Calculated properties

ZrAlMoN₃ (space group I4mm), (110) surface, 4.3 Å film
functional: PBEsol
surface energy: 1.4 J/m²

Zr2RuZn (space group P4/mmm), (110) surface, 9.2 Å film
functional: HISS
remark: doubtful: it includes the strain energy of another functional's geometry
surface energy: 2.0 J/m²

In₃Al₂As₄Sb (space group Imm2), (010) surface, 8.5 Å film
functional: WC
remark: doubtful: it includes the strain energy of another functional's geometry
surface energy: 0.6 J/m²

hexagonal gadolinium(III) oxide, (0001) surface, 11.7 Å film
functional: r2SCAN
remark: doubtful: it includes the strain energy of another functional's geometry
surface energy: 0.9 J/m²

ZrMoN (space group P4/nmm), (100) surface, 6.4 Å film
functional: HSE06
remark: doubtful: it includes the strain energy of another functional's geometry
surface energy: 3.2 J/m²

SrLa₂ (space group P3̄m1), (101̄0) surface, 9.8 Å film
functional: PBEsol
surface energy: 0.7 J/m²

BaLaSi2 (space group Cmcm), (100) surface, 11.4 Å film
functional: r²SCAN+rVV10
remark: doubtful: it includes the strain energy of another functional's geometry
surface energy: 1.1 J/m²

Ta2Mo (space group I4/mmm), (110) surface, 11.3 Å film
functional: r²SCAN+SOC
remark: doubtful: it includes the strain energy of another functional's geometry
surface energy: 2.7 J/m²